DFT results

HSE12 run on YFeCd5 (space group P4/mmm), +1.6% biaxial strain in the (110) plane (remark: not the ground state) finished: DOS near EF (about ±0.4 eV) = 0.433 states/eV per atom, largest single-site spin moment (m_max) = 3.181 μB
revTPSS run on Cu6SiO8 (space group Fm-3m), at 6 GPa finished: DOS near EF (about ±0.4 eV) = 0.413 states/eV per atom